Computed values

Q: What does r2SCAN+rVV10 give for the reaction O-SiH3* + AcOH → O-SiH2(OAc)* + H2 (co-reactant's ligand exchange; following O-H* + SiH3(NiPr2) → O-SiH3* + HNiPr2; the grafted Si is bonded to one O of the surface) on OH-terminated α-cristobalite SiO₂(101) with 4.9 OH nm⁻² as single silanols (in-plane supercell area of 1.63 nm²)?
A: The E_HOMO − E_vac of the slab after the reaction step with any gaseous product removed is -7.37 eV, the energy of the slab's lowest unoccupied state relative to the vacuum level after reaction and removal of any gas-phase product is -1.67 eV and the shift in the cell's dipole toward the vacuum after the step and purge of any gaseous product, referenced to the pre-step surface is -0.20 e Å.